LAK on r²SCAN geometries predicts that an O atom (bonded to 3 Ga; 2.59 Å from the defect) at interstitial H (charge -1; as H on metal; nearest metals Ga at 1.5 Å, Ga at 1.9 Å, Ga at 2.9 Å, Ga at 3.2 Å and Ga at 3.3 Å) in amorphous Ga2O3 (remark: such values missed their lab check; a learned potential made the glass; usually not the lowest form at this charge) has a ¹⁷O C_Q of 4.97 MHz.
r²SCAN predicts that an O atom (bonded to 4 In; 2.47 Å from the defect) at an O vacancy (charge +2; the missing O was bonded to 3 In; nearest metals In at 2.5 Å, In at 2.5 Å, In at 2.5 Å, In at 3.3 Å and Zn at 3.4 Å) in amorphous In-Ga-Zn-O (In:Ga:Zn = 2:1:2) (remark: such values missed their lab check; a learned potential made the glass; includes a lasting rearrangement of the glass) has a ¹⁷O C_Q of 2.79 MHz and a quadrupolar asymmetry parameter ηQ of 0.88.
r²SCAN with semicore states predicts that an O atom (bonded to 3 In at 2.09 to 2.24 Å) in amorphous In2O3 (defect-free, quenched sample 3) (remark: such values missed their lab check; a learned potential made the glass; the sign means little, as η is near 1) has a ¹⁷O C_Q of -4.49 MHz.
HSE06 on r²SCAN geometries predicts that an O atom (bonded to 2 Ga and 1 Zn; 2.95 Å from the defect) at an O vacancy holding one H (charge +1; as H on metal; the missing O was bonded to 2 Ga and 2 Zn; nearest metals Zn at 1.6 Å, Zn at 1.9 Å, Ga at 3.1 Å, Zn at 3.1 Å and Ga at 3.2 Å) in amorphous Ga-Zn oxide (Ga:Zn = 1:1) (remark: such values missed their lab check; a learned potential made the glass; includes a lasting rearrangement of the glass) has a ¹⁷O C_Q of 6.23 MHz.
LAK on r²SCAN geometries gives an O atom (bonded to 2 In and 1 Ga; 3.58 Å from the defect) at an O vacancy (charge +2; the missing O was bonded to 1 In, 1 Ga and 2 Zn; nearest metals Zn at 1.9 Å, Ga at 2.0 Å, In at 2.0 Å, Zn at 2.7 Å and Zn at 3.7 Å) in amorphous In-Ga-Zn-O (In:Ga:Zn = 2:1:1) (remark: such values missed their lab check; a learned potential made the glass; includes a lasting rearrangement of the glass) a ¹⁷O C_Q of 2.83 MHz.
r²SCAN with semicore states gives an O atom (bonded to 3 In and 1 Ga at 1.99 to 2.24 Å) in amorphous In-Ga-Zn-O (In:Ga:Zn = 4:1:1) (defect-free, quenched sample 4) (remark: such values missed their lab check; a learned potential made the glass) a ¹⁷O C_Q of 2.94 MHz.
r²SCAN predicts that an O atom (bonded to 2 In and 2 Ga; 3.73 Å from the defect) at an O vacancy (charge 0; the missing O was bonded to 3 In and 1 Ga; nearest metals In at 1.7 Å, In at 2.2 Å, Ga at 2.2 Å, In at 2.3 Å and Ga at 3.5 Å) in amorphous InGaZnO4 (remark: such values missed their lab check; a learned potential made the glass; it may ionize in a larger cell) has a ¹⁷O C_Q of -1.79 MHz and a quadrupolar asymmetry parameter ηQ of 0.53.
LAK on r²SCAN geometries gives an O atom (bonded to 1 In, 1 Ga and 2 Zn at 1.90 to 2.19 Å) in amorphous In-Ga-Zn-O (In:Ga:Zn = 4:2:3) (defect-free, quenched sample 1) (remark: such values missed their lab check; a learned potential made the glass) a ¹⁷O C_Q of 2.54 MHz.
HSE06 on r²SCAN geometries predicts that an O atom (bonded to 4 In at 2.09 to 2.19 Å) in amorphous indium-zinc oxide (5:1 In:Zn) (defect-free, quenched sample 2) (remark: such values missed their lab check; a learned potential made the glass) has a ¹⁷O C_Q of 1.70 MHz.
r²SCAN gives an O atom (bonded to 1 In and 3 Zn; 2.94 Å from the defect) (the lower in coupling of 2 such) at an O vacancy (charge 0; the missing O was bonded to 1 In and 4 Zn; nearest metals Zn at 1.7 Å, Zn at 1.7 Å, In at 2.3 Å, Zn at 2.3 Å and Zn at 2.4 Å) in amorphous In-Zn oxide (In:Zn = 1:5) (remark: such values missed their lab check; a learned potential made the glass; it may ionize in a larger cell) a ¹⁷O C_Q of -2.86 MHz and a quadrupolar asymmetry parameter ηQ of 0.43.
HSE06 on r²SCAN geometries gives an O atom (bonded to 2 Ga and 1 Zn; 3.12 Å from the defect) at an O vacancy (charge +2; the missing O was bonded to 1 In, 1 Ga and 2 Zn; nearest metals In at 2.4 Å, Zn at 2.5 Å, Zn at 2.8 Å, Ga at 3.0 Å and Ga at 3.3 Å) in amorphous In-Ga-Zn oxide (In:Ga:Zn = 1:3:2) (remark: such values missed their lab check; a learned potential made the glass) a ¹⁷O C_Q of 4.96 MHz.
HSE06 on r²SCAN geometries predicts that an O atom (bonded to 2 In and 2 Zn; 3.68 Å from the defect) at an O vacancy holding one H (charge -1; as H on metal; the missing O was bonded to 2 In and 2 Zn; nearest metals Zn at 1.9 Å, In at 2.1 Å, In at 2.1 Å, Zn at 2.5 Å and In at 3.2 Å) in amorphous In-Ga-Zn-O (In:Ga:Zn = 5:1:6) (remark: such values missed their lab check; a learned potential made the glass; it may ionize in a larger cell; metals trap two of the electrons, and in HSE06 such forms are almost never as stable as charge +1) has a ¹⁷O C_Q of 2.68 MHz.
HSE06 on r²SCAN geometries predicts that an O atom (bonded to 1 Ga and 3 Zn; 2.85 Å from the defect) (the higher in coupling of 2 such) at an O vacancy holding two H (charge +2; as one H on metal and a hydroxyl; the missing O was bonded to 2 Ga and 1 Zn; nearest metals Ga at 1.8 Å, Ga at 1.9 Å, Zn at 2.3 Å, Zn at 2.7 Å and Zn at 3.6 Å) in amorphous gallium-zinc oxide (1:2 Ga:Zn) (remark: such values missed their lab check; a learned potential made the glass) has a ¹⁷O C_Q of 3.81 MHz.
r²SCAN gives an O atom (bonded to 3 In and 1 Zn at 1.97 to 2.43 Å) in amorphous In-Ga-Zn-O (In:Ga:Zn = 10:1:1) (defect-free, quenched sample 3) (remark: such values missed their lab check; a learned potential made the glass) a ¹⁷O C_Q of 3.10 MHz and a quadrupolar asymmetry parameter ηQ of 0.70.
HSE06 on r²SCAN geometries predicts that an O atom (bonded to 3 In and 1 Zn; 3.00 Å from the defect) at interstitial H (charge +1; as a hydroxyl; nearest metals Zn at 2.3 Å, In at 2.6 Å, In at 2.6 Å, Zn at 2.6 Å and In at 2.9 Å) in amorphous In-Zn oxide (In:Zn = 2:1) (remark: such values missed their lab check; a learned potential made the glass) has a ¹⁷O C_Q of -2.87 MHz.
LAK on r²SCAN geometries gives an O atom (bonded to 1 In and 3 Zn; 3.44 Å from the defect) at an O vacancy holding two H (charge 0; as two H on metals; the missing O was bonded to 1 In and 3 Zn; nearest metals Zn at 2.1 Å, Zn at 2.1 Å, Zn at 2.3 Å, In at 2.3 Å and Zn at 3.2 Å) in amorphous indium-zinc oxide (1:3 In:Zn) (remark: such values missed their lab check; a learned potential made the glass) a ¹⁷O C_Q of 3.42 MHz.